First-principles data

PBEsol run on orthorhombic Cr-Pt compound Cr5Pt in Cmmm (remark: doubtful) finished: density of states within about 0.2 eV of the Fermi level = 0.713 states/eV per atom, spin polarisation near the Fermi level = 30.65 %, shear modulus (Hill average) = 102.1 GPa, Young's modulus (Hill average) = 262.6 GPa, largest spin moment on one atom = 1.906 μB, Poisson's ratio (Hill average) = 0.286
SCAN run on rocksalt chromium monocarbide finished: density of states within about 0.2 eV of the Fermi level = 0.513 states/eV per atom, mean Fermi velocity = 2.533 10⁵ m/s, spin polarisation near the Fermi level = 75.74 %, largest spin moment on one atom = 2.155 μB
TPSS run on rhombohedral SrY2P (strontium yttrium phosphide) in R-3m finished: density of states within about 0.2 eV of the Fermi level = 1.052 states/eV per atom, mean Fermi velocity = 2.320 10⁵ m/s
r2SCAN run on Sc2HfPt2 in P-3m1 finished: density of states within about 0.2 eV of the Fermi level = 0.478 states/eV per atom, Drude plasma energy (mean over directions) = 3.124 eV, Drude plasma energy (in the basal plane) = 3.335 eV, Drude plasma energy (along c) = 2.653 eV, resistivity times mean free path, ρλ (mean over directions) = 20.98 10⁻¹⁶ Ω m², resistivity times mean free path, ρλ (in the basal plane) = 18.94 10⁻¹⁶ Ω m²
HSE06 run on ScPtAl in P-62m, on the lattice of ScPtGa finished: density of states within about 0.2 eV of the Fermi level = 0.539 states/eV per atom
PBEsol run on ZrVC in Cmmm, on the lattice of TiVC finished: density of states within about 0.2 eV of the Fermi level = 0.535 states/eV per atom, Drude plasma energy (mean over directions) = 4.179 eV, resistivity times mean free path, ρλ (mean over directions) = 11.50 10⁻¹⁶ Ω m²
LAK run on hexagonal Ti4AuC2Sb in P-6m2 finished: density of states within about 0.2 eV of the Fermi level = 0.538 states/eV per atom
TM run on Co2FeZn in P4/mmm finished: density of states within about 0.2 eV of the Fermi level = 0.918 states/eV per atom, mean Fermi velocity = 2.197 10⁵ m/s, spin polarisation near the Fermi level = -53.92 %, largest spin moment on one atom = 2.731 μB
rev-vdW-DF2 run on TiZrCGe in P-6m2 finished: density of states within about 0.2 eV of the Fermi level = 0.390 states/eV per atom
rVV10 run on ZrTe2 in R-3m, at 4.5 GPa finished: density of states within about 0.2 eV of the Fermi level = 0.340 states/eV per atom, mean Fermi velocity = 5.664 10⁵ m/s
r2SCAN run on hexagonal Sr3ZnMg3Si2 (strontium zinc magnesium silicide) in P-62m, on the lattice of Sr3ZnAl3Si2 finished: density of states within about 0.2 eV of the Fermi level = 0.670 states/eV per atom
r²SCAN+SOC run on Sc2AgIn in Fm-3m finished: density of states within about 0.2 eV of the Fermi level = 0.739 states/eV per atom, mean Fermi velocity = 2.781 10⁵ m/s
HSEsol+SOC run on tetragonal Nb-Pt-Au compound Nb2PtAu in P4/mmm, on the lattice of Nb2PtNi (remark: doubtful) finished: density of states within about 0.2 eV of the Fermi level = 0.366 states/eV per atom, mean Fermi velocity = 5.921 10⁵ m/s
BLYP run on orthorhombic V-Ag compound VAg2 in Cmcm (remark: not the ground state) finished: density of states within about 0.2 eV of the Fermi level = 0.987 states/eV per atom, spin polarisation near the Fermi level = 49.75 %, largest spin moment on one atom = 1.752 μB
HSE06 run on tetragonal V-Ga-Pb compound V4GaPb in P4/mmm finished: density of states within about 0.2 eV of the Fermi level = 0.379 states/eV per atom, shear modulus (Hill average) = 87.61 GPa, Young's modulus (Hill average) = 222.8 GPa, elastic constant C11 = 261.5 GPa, elastic constant C12 = 139.3 GPa, elastic constant C13 = 104.5 GPa
BEEF-vdW run on monoclinic TaW2CN2 in Cm finished: density of states within about 0.2 eV of the Fermi level = 0.326 states/eV per atom
MS0 run on tetragonal Rh-Ag compound RhAg4 in I4/m, +1.2% uniaxial strain along [001] finished: density of states within about 0.2 eV of the Fermi level = 0.489 states/eV per atom, energy relative to the unstrained cell = 0.533 meV/atom, uniaxial stress, positive in tension = 0.998 GPa
WC run on tetragonal Ti2FeIr2PdAl2 in P-4m2, +2% biaxial strain in the (001) plane finished: density of states within about 0.2 eV of the Fermi level = 0.520 states/eV per atom, spin polarisation near the Fermi level = 40.07 %, largest spin moment on one atom = 0.809 μB
r2SCAN run on MoNi3 in P63/mmc finished: density of states within about 0.2 eV of the Fermi level = 0.970 states/eV per atom
HSE06 run on hexagonal Au-Pd-In compound Au2Pd3In in P-6m2 finished: density of states within about 0.2 eV of the Fermi level = 0.745 states/eV per atom
BEEF-vdW run on tetragonal Ti2PdNiZn2In2 in P-4m2 finished: density of states within about 0.2 eV of the Fermi level = 0.572 states/eV per atom
HSE06 run on cubic Zr-V-W compound ZrV4W in F-43m finished: density of states within about 0.2 eV of the Fermi level = 1.072 states/eV per atom, elastic constant C11 = 179.3 GPa, elastic constant C12 = 221.6 GPa, elastic constant C44 = 29.10 GPa
HSE06 run on monoclinic TiB3 (titanium boride) in C2/m finished: density of states within about 0.2 eV of the Fermi level = 0.153 states/eV per atom
WC run on tetragonal Cr-Zn-Al compound CrZnAl2 in I-4m2 finished: density of states within about 0.2 eV of the Fermi level = 0.266 states/eV per atom, mean Fermi velocity = 1.669 10⁵ m/s